Calculated properties

Compound; Space group; System; Functional; Remark; Result
InGaAlSb3; Imm2; +4.5% shear strain between [010] and [100]; PBEsol; -; "energy difference ΔE with respect to the unstrained lattice 3.580 meV per atom; shear stress σs 0.828 GPa"
InAlGa2O6; R3; [1-100] axis strained uniaxially by +3%; PET-MAD-S 1.6+D3(BJ) (machine-learned potential); -; "energy difference ΔE with respect to the unstrained lattice 7.390 meV per atom; longitudinal stress in uniaxial tension (+) or compression (−) 7.786 GPa"
GeSi5N8; Pm; (100) in-plane biaxial strain of -3.6%; GFN1-xTB (tight binding); -; "energy difference ΔE with respect to the unstrained lattice 32.41 meV per atom; average of the two in-plane principal stresses (tension taken as positive) -12.81 GPa"
GeSn5N8; Pm; (001) in-plane biaxial strain of +3%; revPBE+D3(BJ); doubtful: it includes the strain energy of another functional's geometry; energy difference ΔE with respect to the unstrained lattice 22.21 meV per atom
Lu2YSc3O9; P3m1; (0001) in-plane biaxial strain of -3%; PET-MAD-S 1.6 (machine-learned potential); -; "energy difference ΔE with respect to the unstrained lattice 22.38 meV per atom; average of the two in-plane principal stresses (tension taken as positive) -10.26 GPa"
RbMg4ScAs4; P2/m; (001) in-plane biaxial strain of +3%; PET-OMat-S (machine-learned potential); -; "energy difference ΔE with respect to the unstrained lattice 11.97 meV per atom; average of the two in-plane principal stresses (tension taken as positive) 2.518 GPa"
Ni7Au; P4/mmm; -4.5% biaxial strain in the (001) plane, other dimensions held; EAM (force field); -; "energy difference ΔE with respect to the unstrained lattice 63.06 meV per atom; average of the two in-plane principal stresses (tension taken as positive) -21.73 GPa"
ice VIII (H2O); I41/amd; (001) in-plane biaxial strain of +0.5%; CHGNet 0.3.0+D3(BJ) (machine-learned potential); -; "energy difference ΔE with respect to the unstrained lattice 0.075 meV per atom; average of the two in-plane principal stresses (tension taken as positive) 0.321 GPa"
GeSi2; P3m1; [0001] axis strained uniaxially by -1%; PBE; -; "energy difference ΔE with respect to the unstrained lattice 1.117 meV per atom; longitudinal stress in uniaxial tension (+) or compression (−) -1.636 GPa"
InGaP2; P3m1; +0.8% biaxial strain in the (0001) plane; PBEsol; -; "energy difference ΔE with respect to the unstrained lattice 1.314 meV per atom; average of the two in-plane principal stresses (tension taken as positive) 1.231 GPa"
TlBiMo2O6; Pmm2; -1.5% biaxial strain in the (100) plane; rev-vdW-DF2; doubtful; energy difference ΔE with respect to the unstrained lattice 6.626 meV per atom
Ru4Pt2NiAl7; P4mm; [110] axis strained uniaxially by +2.4%; MACE-MPA-0 (machine-learned potential); -; "energy difference ΔE with respect to the unstrained lattice 6.027 meV per atom; longitudinal stress in uniaxial tension (+) or compression (−) 5.865 GPa"